{"formula": "orthorhombic AgYSrSSe₂", "sg": "Cmcm", "case": "(110) slab, 7.8-Å-thick slab", "xc": "HSE03", "conduction band minimum below the vacuum level [eV]": 2.89}
{"formula": "rhombohedral Mo₂VC₂", "sg": "R3̄m", "case": "(112̄0) slab, 7.4-Å-thick slab", "xc": "r2SCAN+SOC", "calculated bandgap energy [eV]": 0.00}
{"formula": "CoAgCu4", "sg": "P4mm", "xc": "r²SCAN", "cell volume per atom [Å3/atom]": 12.4}
{"formula": "monoclinic SnMgSi₂O₆", "sg": "C2/c", "case": "(001) slab, 5.1-Å-thick slab", "xc": "GGA-PBEsol", "conduction band minimum below the vacuum level [eV]": 2.43}